{"compound": "C24H32O5", "space_group": "P1, no. 1", "method": "r2SCAN", "E_g (r2SCAN, no SOC) [eV]": 3.61}
{"compound": "Sc2GeP", "space_group": "R-3m, no. 166", "method": "r2SCAN", "DOS at E_F [per eV per atom]": 0.35}
{"compound": "Sc3GaTe2", "space_group": "C2/m, no. 12", "method": "r2SCAN", "absorption cross section per unit volume of a small sphere in water from 400 to 700 nm [μm²/μm³]": 16, "absorption cross section per unit volume of a small sphere in water from 700 to 1350 nm [μm²/μm³]": 7.3}
{"compound": "FePd5As", "space_group": "P4/mmm, no. 123", "method": "r2SCAN", "3d orbital population per Fe atom (occupied states)": 6.3, "E_F-referenced center of mass of the occupied Fe 3d partial DOS [eV]": -4.20, "4d orbital population per Pd atom (occupied states)": 9.3, "E_F-referenced center of mass of the occupied Pd 4d partial DOS [eV]": -3.20, "4s orbital population per As atom (occupied states)": 1.6, "E_F-referenced center of mass of the occupied As 4s partial DOS [eV]": -12.32}
{"compound": "FePd4Cu5", "space_group": "P4/mmm, no. 123", "method": "r2SCAN", "NN Fe–Cu separation [angstrom]": 2.50, "NN Pd–Cu separation [angstrom]": 2.56}
{"compound": "La5GeBi2", "space_group": "Pbam, no. 55", "method": "r2SCAN+rVV10", "ω_p [eV]": 1.60, "Fermi-surface rms average of v_F [×10⁵ m/s]": 1.89, "ρ_0 × λ [×10⁻¹⁶ Ω m²]": 39.3, "lowest plasma frequency ω_p [eV]": 1.15, "ħω_p (max) [eV]": 1.96, "ρλ along the most favorable axis [×10⁻¹⁶ Ω m²]": 28.8}
{"compound": "Fe6ZnP4", "space_group": "Amm2", "method": "r2SCAN", "incompressibility [GPa]": 123}
{"compound": "Na6VH8", "space_group": "Fm-3m, no. 225", "method": "r2SCAN shifted to the HSE06 gap", "refractive index n (λ → ∞)": 1.64, "optical dielectric constant": 2.70, "refractive index n (λ = 589 nm)": 1.68, "Abbe no.": 23, "direct-transition absorption onset at α = 1 × 10⁴ cm⁻¹ [eV]": 3.96, "theoretical blueshift of the absorption onset from the bandgap [eV]": 0.67}